Formula; Symmetry; Case; Theory; Result
AgCd2AlSe4; I-42m; (101) surface, ending in half a plane of Ag over Se; r2SCAN+rVV10; "occupied surface-state energy relative to the VBM 0.12 eV; direction-averaged surface stress (tensile positive) -0.1 N/m"
(101) Ba3InP3 surface; Pnma; Ba (out of Ba2P) termination above BaP (out of Ba2P) and P; r2SCAN+rVV10; "occupied surface-state energy relative to the VBM 0.19 eV; direction-averaged surface stress (tensile positive) -0.1 N/m"
(01-1) Ba3Sb2O6 surface; P-1; Ba termination above O; r2SCAN; "occupied surface-state energy relative to the VBM 0.38 eV; direction-averaged surface stress (tensile positive) -0.1 N/m"
(001) Ca4P2O surface; I4/mmm; Ca termination above P; r2SCAN; "occupied surface-state energy relative to the VBM 0.12 eV; direction-averaged surface stress (tensile positive) 1.2 N/m"
(012) CuBSeS surface; I212121; S termination above Cu2B2Se2; r2SCAN; "occupied surface-state energy relative to the VBM 0.27 eV; surface LUMO depth below the bulk conduction band minimum 0.69 eV; direction-averaged surface stress (tensile positive) 0.4 N/m"
(010) Fe2(SeO4)3 surface; P21/c; O (out of Se2O3) termination above 2 O, O, a half layer of Se, O, Se2O2 (out of Se2O3), O, 2 O, 2 Fe, O, 2 O, O, 2 Fe, 2 O, O, Se2O3, O, 2 O, O and 2 Se; r2SCAN+U; "occupied surface-state energy relative to the VBM 1.46 eV; direction-averaged surface stress (tensile positive) 0.2 N/m"
(121) orthorhombic perovskite YScO3 surface; -; O termination above 2 O, O and O; r2SCAN; "occupied surface-state energy relative to the VBM 0.36 eV; surface LUMO depth below the bulk conduction band minimum 0.17 eV; direction-averaged surface stress (tensile positive) 0.9 N/m"
(0001) SrAg2S2 surface; P-3m1; Ag termination above S; r2SCAN; "occupied surface-state energy relative to the VBM 0.33 eV; direction-averaged surface stress (tensile positive) 0.1 N/m"
Ca2B2O5; P21/c; (10-3) surface, ending in O (out of CaBO4) over CaBO3 (out of CaBO4) and CaBO; r2SCAN; "occupied surface-state energy relative to the VBM 0.30 eV; surface LUMO depth below the bulk conduction band minimum 0.37 eV; direction-averaged surface stress (tensile positive) 0.3 N/m"
(11-20) Rb2PdC2 surface; P-3m1; Rb2PdC2 termination above Rb2PdC2; r2SCAN; "occupied surface-state energy relative to the VBM 0.46 eV; direction-averaged surface stress (tensile positive) 0.0 N/m"
(01-12) GaCr(BO3)2 surface; R-3; a half layer of B2O2 termination above 2 O; r2SCAN+U; "occupied surface-state energy relative to the VBM 0.82 eV; surface LUMO depth below the bulk conduction band minimum 0.10 eV; direction-averaged surface stress (tensile positive) 2.0 N/m"
Ca4MgTe5; R-3m; (0001) surface, ending in half a plane of Mg over Te; r2SCAN+rVV10; "occupied surface-state energy relative to the VBM 0.17 eV; direction-averaged surface stress (tensile positive) -1.1 N/m"